First-principles data

| Formula | System | Functional | Remark | Result |
|---|---|---|---|---|
| H-covered Ge(001)-2×1 | reaction Si3H8(g) + H* → SiH3* + Si2H6(g) (exchange with a surface group; the two bonds swap partners) at a surface Sn atom next to Ge, 2.56 nm² cell | HSE06-D3(BJ)//r2SCAN+rVV10 | not checked against measurements | E_ads of the unreacted molecule (negative = bound) -0.67 eV; E(separated products) − E(separated reactants) -0.48 eV; reaction energy to the adsorbed product state, referenced to the separated reactants, before desorption -0.91 eV; product desorption energy 0.43 eV |
| monoclinic HfO2 | vacancy–tungsten defect pair (Va_O–W_Hf), O site, CN = 4 (Hf), d_avg = 2.20 Å, M = 2 μB (q = +2), 1 μB (q = +1), metastable at q = +2 | HSE06 | such barriers missed their lab check, and real ones can be far lower | Eb,n (classical, CC diagram, q = +2 before capture) 0.61 eV; activation barrier for capture of an electron at charge +2, Marcus model 0.56 eV |
| initially clean W(110) surface with H at a coverage of 10.6 × 10¹⁴ cm⁻² | recoil ejection of WH from the surface, kick along the outward normal to the entire WH group with the ligands it shares with neighbours, 10 W–W, 2 W–H and 2 H–W surface bonds, W 1.06 Å beneath the top atom, cell area 0.85 nm², 0 K | RPBE on r2SCAN geometries | the same calculation in r2SCAN missed its lab check on differences between elements' cohesive energies | unrelaxed removal energy of neutral WH (all atoms fixed) 9.69 eV |
| a-Hf0.5Zr0.5O2 on a-SiO2 | O atom (bonded to 3 Hf at 1.99 to 2.27 Å; 3.3 Å from the defect's centre; 4.3 Å into the amorphous Hf0.5Zr0.5O2 from the interface) at interstitial H (charge -2; spin moment 1 μB; 4.5 Å into the amorphous Hf0.5Zr0.5O2 from the interface) in a stack | HSE06 ΔSCF | atoms' shifts narrowly missed their lab check; one small model of the interface; the mean of any spin-split line; includes a wider rearrangement of the stack | core-level shift (CLS) of O 1s from its mean binding energy inside the pristine (defect-free) amorphous Hf0.5Zr0.5O2 -0.76 eV |